When Se2 Te2 Ti1 Zr1 in P$\bar{3}$m1, #164 is calculated with DFT (LDA), the N(E) within ~0.2 eV of E$_{F}$ is 0.338 states/eV per atom.
When Ag1 Cu1 Sn6 in R$\bar{3}$, #148 is calculated with DFT (PBEsol), the N(E) within ~0.2 eV of E$_{F}$ is 0.448 states/eV per atom, the G$_{VRH}$ is 14.80 GPa, the VRH Young's modulus is 41.17 GPa, the second-order elastic constant C$_{11}$ is 90.25 GPa, the second-order elastic constant C$_{12}$ is 59.82 GPa and the second-order elastic constant C$_{13}$ is 52.72 GPa.
When Nb1 O4 Zr1 in I$\bar{4}$m2, #119 is calculated with EV93, the N(E) within ~0.2 eV of E$_{F}$ is 0.810 states/eV per atom.
When a freestanding sheet of Mo1 Nb1 Te4 is calculated with optB86b-vdW, the N(E) within ~0.2 eV of E$_{F}$ is 0.429 states/eV per atom.
When L21 TiRu$_{2}$Ga is calculated with rSCAN, the N(E) within ~0.2 eV of E$_{F}$ is 0.833 states/eV per atom and the average electron speed at the Fermi level is 3.481 10⁵ m/s.
We ran DFT (r2SCAN) on Li3 Pd7 in C2/m, #12 (in the Ni$_{7}$Li$_{3}$ lattice) (remark: doubtful: a control may not isolate what it is meant to, or may not be quite as described) and found that its N(E) within ~0.2 eV of E$_{F}$ is 0.570 states/eV per atom.
When IrRu7 in Fm-3m is calculated with DFT (PBEsol), the N(E) within ~0.2 eV of E$_{F}$ is 0.969 states/eV per atom.
When Ni3AgCu2Sn2 in R3m is calculated with hybrid DFT (HSE06), the N(E) within ~0.2 eV of E$_{F}$ is 0.320 states/eV per atom.